{"compound": "Na2HgSnSe2S2", "space_group": "C2, no. 5", "method": "GGA-PBEsol", "electron effective mass [electron masses]": 0.22}
{"compound": "Al8CoPtNi2", "space_group": "C2/m, no. 12", "method": "GGA-PBEsol", "formation energy [eV per atom]": -0.44}
{"compound": "cuprite Cu2O", "method": "r²SCAN", "lattice constant a [Å]": 4.246, "density [g/cm³]": 6.208, "mean distance to the nearest neighbour [Å]": 1.839, "shortest distance from O to its first shell of neighbours [Å]": 1.839, "longest distance from O to its first shell of neighbours [Å]": 1.839, "measured": "a = 4.267 Å (cuprite), density 6 g/cm³ (cubic, 298 K)"}
{"compound": "Hf2ZrS4Se2", "space_group": "P3m1, no. 156", "method": "r2SCAN+D3(BJ)", "volume [Å³ per atom]": 23.4}
{"compound": "YPt5As", "space_group": "P4/mmm", "method": "MACE-MPA-0 (machine-learned potential)", "volume [Å³ per atom]": 17.4}
{"compound": "Mn4Fe2AlPb", "space_group": "I4/mmm, no. 139", "method": "WC", "remark": "doubtful: it includes the strain energy of another functional's geometry", "energy of mixing from Mn2FePb and Mn2FeAl in the P4/mmm structure [meV/atom]": 62.69}
{"compound": "rhombohedral KNbO3", "space_group": "R3m", "system": "-2% biaxial strain in the (0001) plane", "method": "r²SCAN", "energy relative to the unstrained cell [meV/atom]": 10.01, "mean in-plane stress, positive in tension [GPa]": -6.400}
{"compound": "SnSi2Ge3", "space_group": "P3m1, no. 156", "system": "-1% biaxial strain in the (0001) plane", "method": "GGA-PBEsol", "lattice constant a [Å]": 4.008, "lattice constant c [Å]": 10.02, "density [g/cm³]": 4.678, "mean distance to the nearest neighbour [Å]": 2.441, "shortest distance from Si to its first shell of neighbours [Å]": 2.406, "longest distance from Si to its first shell of neighbours [Å]": 2.593}
{"compound": "ZrVS3Te", "space_group": "P3m1", "method": "rVV10", "density of states within about 0.2 eV of the Fermi level [states/eV per atom]": 0.612, "spin polarisation near the Fermi level [%]": 65.47, "largest spin moment on one atom [μB]": 1.245}
{"compound": "TiAuAl", "space_group": "F-43m", "method": "GGA-PBEsol", "formation energy [eV per atom]": -0.46}
{"compound": "Al2O3", "space_group": "R-3, no. 148", "method": "evGW@r2SCAN", "theoretical smallest direct gap [eV]": 9.695, "measured": "Al2O3 (α (sapphire), R-3c): band gap 8.8 eV"}
{"compound": "BeGaAlSe4", "space_group": "I-4, no. 82", "method": "B3LYP+SOC", "bulk modulus [GPa]": 47}